Calculated properties

film of La2SiO5(010) on Ir(111) / r²SCAN+rVV10 (remark: an idealized interface; this method failed its lab check) / inverse interface capacitance with frozen ions 1.6 m²/F / added equivalent oxide thickness with frozen ions 0.6 Å
film of YOF(01-12) on WSi2(110) / r²SCAN+rVV10 (remark: an idealized interface; this method failed its lab check) / inverse interface capacitance with frozen ions 0.0 m²/F / added equivalent oxide thickness with frozen ions 0.0 Å
film of orthorhombic SrZrO3(101) on Ru(10-10) / r²SCAN+rVV10 (remark: an idealized interface; this method failed its lab check) / inverse interface capacitance with frozen ions -2.3 m²/F / added equivalent oxide thickness with frozen ions -0.8 Å
film of CaZrO3(100) on single-layer MoS2 / r²SCAN+rVV10 (remark: an idealized interface; this method failed its lab check) / inverse interface capacitance with frozen ions 7.4 m²/F / added equivalent oxide thickness with frozen ions 2.5 Å